DFT results

1. tetragonal Zn2CrO4 [P4_122]: r²SCAN shear elastic modulus 68 GPa, Young modulus 181 GPa
2. cubic Fe6Ga2N [Fm-3m], (100) surface plane: r²SCAN surface formation energy 1.71 J m-2
3. hexagonal LaRhSn [P-62m]: r²SCAN minimum site-exchange energy of two unlike atoms 1.67 eV
4. trigonal Sm2Mg2NiCuBi4 [P3m1]: HSE06+D3 formation enthalpy -0.53 eV per atom
5. monoclinic Pr2NiZn [P2_1/m]: r²SCAN (remark: 4f moments left out) net magnetic moment μ 0.00 μ_B/atom
6. orthorhombic Rb2Ce2Ti3O10 [Cmce]: HSE formation enthalpy -3.14 eV per atom
7. cubic Fe7Ni16B6 [F-43m]: r²SCAN formation enthalpy -0.16 eV per atom
8. cubic antimony mononitride (SbN) [P2_13]: r²SCAN+D4 net magnetic moment μ 0.00 μ_B/atom